DFT results

When a Si atom (bonded to 4 Cl) of intact adsorbed SiCl4 on clean (001) face of TiSi2 in the C54 structure (coverage = 0.64/nm2) is calculated with r²SCAN ΔSCF on r²SCAN+rVV10 geometries (remark: its lab check passed, but had no case like this; the thin slab distorts; the surface is metastable, as it has a lower form; at best metastable, as a reacted form is lower), the Si 2p3/2 binding energy (referenced to the Fermi level, calibrated to one measured line) is 103.51 eV, the EB(Si 2p3/2) − EB(substrate Si 2p3/2) is 4.53 eV, the Si 2p3/2 XPS shift due to initial-state effects, measured from the substrate's own peak is 4.79 eV and the Si 2p3/2 final-state shift vs. the substrate line is -0.26 eV.